Calculated properties

At the HISS level, a •In≡As2O dangling bond with an added Cl, near the Al2O3/InAs(001) interface with In termination (0.5 Å into the InAs from interface 2, the lower cation-terminated (001) face of InAs against Al2O3) (remark: one site in one model; a nearby site is lower; a lower state of another sort isn't counted; the site was built around H, so may be tight; a lower structure may be missing; includes a wider rearrangement of the stack; not checked against measurements) shows a passivation reaction energy (negative if exothermic) exchanging atoms with Cl2 molecules (Fermi level at mid-gap of InAs) of -0.74 eV and a passivation reaction energy (negative if exothermic) from HCl, releasing 1/2 H2 (Fermi level at mid-gap of InAs) of 0.28 eV.